First-principles data

AlFe2Ga (I4/mmm) by r²SCAN => net spin moment 0.00 μ_B/atom
Co2CsNbS6 (C2) by HSE06 => theoretical energy gap 1.43 eV
BeAlF5 (Cmc21) by r2SCAN+rVV10 => mass density 2.60 g/cm^3, energy relative to competing phases 18 meV per atom, cohesive energy of the solid 5.45 eV per atom
AlLiMg2S4 (Cmmm) by r²SCAN => mass density 2.59 g/cm^3, energy relative to competing phases 48 meV per atom
BeIr2Si (Fm-3m) by anisotropic Eliashberg theory in r2SCAN => T_c (anisotropic Eliashberg, r2SCAN) 0.0 K
Tl2PbZr2S4 (P-3m1) by r2SCAN+rVV10 => width of the spectral range with hyperbolic behavior 0.00 eV, C* value in CIELAB colour space 12, CIELAB L* 66, a* value 10, CIELAB yellow-blue coordinate b* -8, smallest principal plasma frequency ħω_p 2.97 eV
FNSr (C2/m) by rev-vdW-DF2 => heat of formation -2.33 eV per atom
Br12CdY4 (C2/m) by HSE06 => theoretical smallest direct band-gap energy E_g,dir 1.05 eV